Calculated properties

| Crystal | Symmetry | Theory | vt (polycrystal) [km s⁻¹] | Elastic-constant Debye temperature TD [K] |
|---|---|---|---|---|
| Zr5Al | Cmmm | HSE06 | 2.656 | 316.5 |